Calculated properties

formula; space group; system; theory; remark; result
ZnSnO₃ (zinc tin trioxide); R32, rhombohedral; neutral fluorine interstitial (Fᵢ), 40-atom cell; AK13; -; "net μ_spin per cell 1 μ_B; largest local magnetic moment (spin contribution) 0.077 μ_B"
Sr₂OTe; P4/nmm, tetragonal; bismuth at the tellurium position (Bi(Te)), 1 in 8; r2SCAN+rVV10; -; net μ_spin per cell 1 μ_B
Zr₂HfS₆; -; tantalum at the hafnium position (Ta(Hf)) in a sheet, 1 in 4; HSE12s; doubtful: the k-mesh, or the interpolation on it, may be too coarse; "net μ_spin per cell 1 μ_B; largest local magnetic moment (spin contribution) 0.268 μ_B"
In₈P₆AsSb; Amm2, orthorhombic; neutral indium monovacancy (V(In)) (next to 1 As, 2 P and 1 Sb), 32-atom cell; PBEsol+D3; doubtful; "net μ_spin per cell 0.214 μ_B; largest local magnetic moment (spin contribution) 0.038 μ_B"
K₂RbSbBr₆; R3, rhombohedral; sulfur at the bromine position (S(Br)) (site 2 of 2), 1 in 18; r²SCAN; -; "net μ_spin per cell 1 μ_B; largest local magnetic moment (spin contribution) 0.171 μ_B"
Cd₃Mg₃S₅Te; Cm, monoclinic; neutral magnesium monovacancy (V(Mg)) (next to 4 S), 36-atom cell; r²SCAN; doubtful: the moment doesn't fit the electron count, so bands are partly filled on this k-mesh; "net μ_spin per cell 1.006 μ_B; largest local magnetic moment (spin contribution) 0.305 μ_B"
GaCo₂Sc₃; P4/mmm, tetragonal; neutral scandium-on-gallium antisite defect (Sc(Ga)), 24-atom cell; r²SCAN; doubtful; net μ_spin per cell 5.216 μ_B
tiemannite (mercuric selenide); -; chromium at the mercury position (Cr(Hg)), 1 in 16; TM; -; "net μ_spin per cell 3.926 μ_B; largest local magnetic moment (spin contribution) 3.516 μ_B"
Fr2LaAgBr6; Fm-3m; neutral Br interstitial, 40-atom cell; PBEsol; doubtful; "net μ_spin per cell 0.000 μ_B; largest local magnetic moment (spin contribution) 0.000 μ_B"
NiMnF₆; R3̄, rhombohedral; neutral nickel monovacancy (V(Ni)), 32-atom cell; LDA+U; doubtful: the moment doesn't fit the electron count, so bands are partly filled on this k-mesh; "net μ_spin per cell 16.82 μ_B; largest local magnetic moment (spin contribution) 2.879 μ_B"
Al₂NP; Pmn2₁, orthorhombic; neutral hydrogen interstitial (Hᵢ), 32-atom cell; LMBJ; doubtful: the moment doesn't fit the electron count, so bands are partly filled on this k-mesh; "net μ_spin per cell 0.556 μ_B; largest local magnetic moment (spin contribution) 0.072 μ_B"
Fe₃MgC; R3̄m, rhombohedral; phosphorus at the carbon position (P(C)), 1 in 7; HSEsol; -; "net μ_spin per cell 54.1 μ_B; largest local magnetic moment (spin contribution) 2.724 μ_B"